We ran r²SCAN+rVV10 on a neutral P atom on As's site in clean GaAs(111)B-(2×2) surface (periodic surface cell, 1.66 nm²) (remark: this method missed its lab check) and found that its segregation energy from the fifth atomic layer to an adatom's place (negative if favourable) is 0.28 eV, its segregation energy from the fifth atomic layer to the top atomic layer (a site that bears an adatom) (negative if favourable) is 0.05 eV, its segregation energy from the fifth atomic layer to the top atomic layer (a threefold site) (negative if favourable) is 0.18 eV and its energy change on moving the solute from the fifth to the third atomic layer (negative if favourable) is -0.08 eV.
When a neutral Al atom on Ga's site in clean GaN(0001)-2×2 with Ga adatoms (1.05 nm² cell) is calculated with r²SCAN+rVV10 (remark: this method missed its lab check), the segregation energy from the fifth atomic layer to an adatom's place (negative if favourable) is 2.21 eV, the segregation energy from the fifth atomic layer to the top atomic layer (a site that bears an adatom) (negative if favourable) is 0.63 eV, the segregation energy from the fifth atomic layer to the top atomic layer (a threefold site) (negative if favourable) is 0.34 eV and the energy change on moving the solute from the fifth to the third atomic layer (negative if favourable) is -0.09 eV.
We ran RPBE//r²SCAN+rVV10 on a neutral In atom on Ga's site in clean GaN(0001) surface with gallium adatoms in a (2×2) arrangement (periodic surface cell, 1.05 nm²) (remark: r2SCAN+rVV10 missed its lab check) and found that its segregation energy from the fifth atomic layer to an adatom's place (negative if favourable) is -1.45 eV, its segregation energy from the fifth atomic layer to the top atomic layer (a site that bears an adatom) (negative if favourable) is -0.82 eV, its segregation energy from the fifth atomic layer to the top atomic layer (a threefold site) (negative if favourable) is -0.59 eV and its energy change on moving the solute from the fifth to the third atomic layer (negative if favourable) is -0.03 eV.
When a neutral Sn atom on Ga's site in clean GaN(0001)-2×2 with Ga adatoms (1.05 nm² cell) is calculated with r²SCAN+rVV10 (remark: this method missed its lab check; includes a rearrangement of the surface; the polar slab has an unscreened field), the segregation energy from the fifth atomic layer to an adatom's place (negative if favourable) is -3.11 eV.